{"formula": "IrAl(110) slab with one Ru atom substituted at the Ir site 4.4 Å below its Al/Ir-terminated surface", "xc": "rev-vdW-DF2", "height h of Ru above the top atoms of the bare surface [Å]": -4.43, "deviation of the ruthenium atom from the regular lattice position [Å]": 0.00, "shortest Ru–Al distance [Å]": 2.57, "shortest Ru–Ir distance [Å]": 2.99, "AIM atomic charge q_Ru [e]": -1.68, "largest host-lattice atomic displacement u_max [Å]": 0.04}
{"formula": "a-Al2O3 surface, OH coverage 7.2 nm⁻²", "case": "etch step *Al + *OH + HF(g) + H2O(g) → *Al-F + H2O(g) + H2O(g) (HF turning OH into H2O, with H2O as the proton's relay), 1.11 nm² surface cell", "xc": "r2SCAN+rVV10", "remark": "not checked against measurements; one patch of a glass that a learned potential made; the surface is metastable, as it has a lower form", "initial-state coadsorption energy E_coads for both molecules (negative values indicate binding) [eV]": -1.66, "reaction energy ΔE = E(separated products) − E(separated reactants) [eV]": -0.52, "ΔE_rxn (separated reactants → separated products, most favourable site found) [eV]": -0.73, "reaction energy from the separated reactants to the adsorbed products, before desorption [eV]": -1.67}
{"formula": "ZrO2 (polar orthorhombic, No. 29) doped with Gd and Nb on 12.5% and 12.5% of the cation sites respectively", "case": "cell and ions relaxed to zero stress, single Zr24Gd4Nb4O64 SQS cell, single-domain state, 1 along the long axis, 3 along P measured from the fluorite phase", "xc": "DFT-LDA", "remark": "not checked against measurements", "elastic modulus C11 [GPa]": 359, "elastic modulus C22 [GPa]": 371, "elastic modulus C33 [GPa]": 337, "elastic modulus C23 [GPa]": 125, "elastic modulus C13 [GPa]": 115, "elastic modulus C12 [GPa]": 151}
{"formula": "amorphous In-Ga-O with In:Ga = 1:5", "case": "O atom (bonded to 1 In and 2 Ga; to 1 In and 3 Ga without the defect; 2.72 Å from the defect) at an O vacancy (charge +2; the missing O was bonded to 2 In and 2 Ga; nearest metals Ga at 2.0 Å, In at 2.4 Å, In at 3.0 Å, Ga at 3.1 Å and In at 3.3 Å)", "xc": "r2SCAN meta-GGA", "remark": "not checked against measurements; a learned potential made the glass; includes a lasting rearrangement of the glass; without the cell's charged background, about 0.2 eV higher per unit of positive charge; with the core hole its sign may differ", "initial-state contribution to the O 1s binding energy shift from the average over O atoms in the defect-free film [eV]": 0.20, "initial-state oxygen 1s core-electron binding energy minus that of the same atom without the defect [eV]": 0.05}
{"formula": "scission of SiI4* into SiI3* and I* on the (100) face of the δ phase of Ni2Si terminated by Ni (axes b < a < c)", "xc": "r2SCAN+rVV10//rev-vdW-DF2", "remark": "the same calculation in rev-vdW-DF2 missed its lab check; the saddle has no imaginary mode on a rigid slab; the barrier may be too low, as DFT didn't follow the whole path; it probably has a faster way to split; the saddle is mainly another motion than the bond's breaking", "activation energy from the adsorbed reactant [eV]": 0.04, "transition-state energy referenced to the vapor-phase reactant [eV]": -2.11}
{"formula": "a-InGaZnO (In:Ga:Zn = 4:2:3)", "case": "O atom (bonded to 3 In and 1 Zn; 3.58 Å from the defect) at interstitial H (charge -1; as a hydroxyl; nearest metals In at 2.6 Å, In at 2.8 Å, Zn at 2.8 Å, In at 2.9 Å and Zn at 3.0 Å)", "xc": "r2SCAN meta-GGA", "remark": "not checked against measurements; a learned potential made the glass; it may ionize in a larger cell; metals trap two of the electrons, and in HSE06 such forms are almost never as stable as charge +1; without the cell's charged background, about 0.2 eV higher per unit of positive charge; with the core hole its sign may differ", "initial-state contribution to the O 1s binding energy shift from the average over O atoms in the defect-free film [eV]": 0.20, "initial-state oxygen 1s core-electron binding energy minus that of the same atom without the defect [eV]": 0.13}
{"formula": "aqueous-phase reaction in which H2O2 oxidizes the Si-H bond of a Si(GeH3)2(OH)-H cluster used to model SiGe", "case": "microsolvated by 3 additional H2O, c(etchant) = 1 mol/L, oxidation in multiple steps", "xc": "LC-ωPBE-D3(BJ)/SMD//B3LYP-D4", "remark": "this method missed its lab check; in ωB97M-V/SMD it lies below a neighboring minimum, so is no barrier from that side", "Gibbs energy of activation for TS1 measured from the separated reactants (Si-O formation and H transfer, 25 °C) [kJ mol⁻¹]": 87.7}
{"formula": "copper", "sg": "Fm-3m", "case": "interstitial-substitutional B-Cl pair (Cl on the Cu site), supercell size: 108 sites", "xc": "r2SCAN meta-GGA", "remark": "not checked against measurements; the lone B has another site of nearly the same energy; only an order of magnitude, with no vibrational entropy", "log₁₀ K_eq for the pairing reaction X + Y ⇌ XY at 100 °C (dilute limit, concentrations normalized per host atom)": 2.9, "log₁₀ K_eq for the pairing reaction X + Y ⇌ XY at 400 °C (dilute limit, concentrations normalized per host atom)": 2.1}